First-principles data

Crystal & Symmetry & Functional & Remark & Result \\
\hline
ZnMgSeTe & R3m & AM05 & - & hole eff. mass (directional harmonic avg.) 0.329 m0; arithmetic mean of the Voigt and Reuss shear moduli 16.37 GPa; E$_{Hill}$ 43.83 GPa; single-crystal elastic constant C11 69.21 GPa; single-crystal elastic constant C12 32.26 GPa \\
MgGeP2 & Fdd2 & GGA-PBEsol & - & cell volume per atom 21.9 Å^3/atom \\
NiCo$_{3}$V$_{2}$ & C2 & TM & doubtful & heat of formation -0.10 eV atom⁻¹ \\
HfPtIn5 & P4/mmm & HISS & - & computed energy gap 0.00 eV \\